Calculated properties

crystal & system & theory & result \\
\hline
gaseous TeH(iPr)⁺ & doublet, cation of: hydrido(isopropyl)tellurium & ωB97X-D3(BJ) & Hirshfeld charge on Te 0.69 e; charge from Hirshfeld population analysis on the lone H bound to the central Te 0.07 e; Hirshfeld charge q(iPr) 0.24 e; integrated spin density on the Te atom (Hirshfeld partitioning) 0.92; Hirshfeld spin population on the terminal H atom bonded to the central Te 0.01; Hirshfeld spin population on the isopropyl ligand 0.07 \\
gaseous TeO(OH)⁻ & singlet, anion of: hydroxooxotellurium & ωB97X-D3(BJ) & Hirshfeld charge on Te -0.10 e; charge from Hirshfeld population analysis on the lone O bound to the central Te -0.60 e; Hirshfeld charge on the OH ligand -0.30 e \\
gaseous Te(NH2)2⁺ & doublet, cation of: diamidotellurium & ωB97X-D3(BJ) & Hirshfeld charge on Te 0.75 e; algebraically smallest sum of Hirshfeld atomic charges over one amido ligand 0.08 e; max q$_{Hirshfeld}$(NH2 ligand) 0.17 e; integrated spin density on the Te atom (Hirshfeld partitioning) 0.64; algebraically smallest sum of Hirshfeld atomic spin populations over one amido ligand 0.03; maximum Hirshfeld spin population (α − β) of one NH₂ fragment 0.33 \\
gaseous Te(OH)(OEt)⁻ & doublet, anion of: ethoxo(hydroxo)tellurium & ωB97X-D3(BJ) & Hirshfeld charge on Te -0.11 e; Hirshfeld charge on the OH ligand -0.39 e; partial charge of the coordinated ethoxy group in the Hirshfeld scheme -0.51 e; integrated spin density on the Te atom (Hirshfeld partitioning) 0.76; Hirshfeld spin on the coordinated OH group 0.11; spin population on the ethoxido ligand from Hirshfeld analysis 0.13 \\
gaseous TeF⁻ & singlet, anion of: tellurium monofluoride & ωB97X-D3(BJ) & Hirshfeld charge on Te -0.65 e; Hirshfeld charge on F -0.35 e \\
gaseous TeMe(SMe) & name: (methanethiolato)(methyl)tellurium & ωB97X-D3(BJ) & Hirshfeld charge on Te 0.10 e; q$_{Hirshfeld}$(CH₃) -0.03 e; Hirshfeld charge on the methanethiolato ligand -0.07 e \\
gaseous Te(tBu)2⁻ & doublet, in loosely held pieces, anion of: bis(tert-butyl)tellurium & ωB97X-D3(BJ) & Hirshfeld charge on Te -0.55 e; integrated spin density on the Te atom (Hirshfeld partitioning) 0.00 \\
gaseous Te(NHMe)2⁻ & doublet, anion of: bis(methylamido)tellurium & ωB97X-D3(BJ) & Hirshfeld charge on Te -0.21 e; Hirshfeld charge on each methylamido ligand -0.39 e; integrated spin density on the Te atom (Hirshfeld partitioning) 0.51; Hirshfeld spin population on each methylamido ligand 0.25 \\
gaseous TeBr2⁻ & doublet, anion of: tellurium dibromide & ωB97X-D3(BJ) & Hirshfeld charge on Te -0.09 e; Hirshfeld atomic charge of each Br -0.46 e; integrated spin density on the Te atom (Hirshfeld partitioning) 0.82; Hirshfeld N$_{α}$ − N$_{β}$ for each Br atom 0.09 \\
gaseous Te(OH)⁻ & singlet, anion of: hydroxotellurium & ωB97X-D3(BJ) & Hirshfeld charge on Te -0.69 e; Hirshfeld charge on the OH ligand -0.31 e \\
gaseous TeO2Cl2⁻ & doublet, anion of: dichlorodioxotellurium & ωB97X-D3(BJ) & Hirshfeld charge on Te 0.51 e; least positive Hirshfeld charge at a single O center -0.49 e; most positive Hirshfeld charge on a single O atom -0.24 e; Hirshfeld atomic charge of each Cl -0.39 e; integrated spin density on the Te atom (Hirshfeld partitioning) 0.01; minimum Hirshfeld atomic spin population ρ$_{s}$(O) -0.02 \\
gaseous TeH(iPr) & name: hydrido(isopropyl)tellurium & ωB97X-D3(BJ) & Hirshfeld charge on Te 0.03 e; charge from Hirshfeld population analysis on the lone H bound to the central Te 0.00 e; Hirshfeld charge q(iPr) -0.03 e \\
gaseous Te(iPr)Cl⁻ & doublet, anion of: chloro(isopropyl)tellurium & ωB97X-D3(BJ) & Hirshfeld charge on Te -0.19 e; Hirshfeld charge q(iPr) -0.25 e; Hirshfeld charge on Cl -0.56 e; integrated spin density on the Te atom (Hirshfeld partitioning) 0.73; Hirshfeld spin population on the isopropyl ligand 0.04; integrated spin density on the Cl atom (Hirshfeld partitioning) 0.22 \\
gaseous Te(SiMe3)F⁺ & doublet, cation of: fluoro(trimethylsilyl)tellurium & ωB97X-D3(BJ) & Hirshfeld charge on Te 0.68 e; Hirshfeld charge on the trimethylsilyl ligand 0.46 e; Hirshfeld charge on F -0.13 e; integrated spin density on the Te atom (Hirshfeld partitioning) 0.87; Hirshfeld spin population on the trimethylsilyl ligand 0.05; integrated spin density on the F atom (Hirshfeld partitioning) 0.08 \\
gaseous TeMe & name: methyltellurium & ωB97X-D3(BJ) & Hirshfeld charge on Te 0.02 e; q$_{Hirshfeld}$(CH₃) -0.02 e; integrated spin density on the Te atom (Hirshfeld partitioning) 0.95; Hirshfeld spin population of the methyl group 0.05 \\
gaseous TeO3⁻ & doublet, anion of: tellurium trioxide & ωB97X-D3(BJ) & Hirshfeld charge on Te 0.51 e; Hirshfeld atomic charge of each O -0.50 e; integrated spin density on the Te atom (Hirshfeld partitioning) 0.28; Hirshfeld N$_{α}$ − N$_{β}$ for each O atom 0.24 \\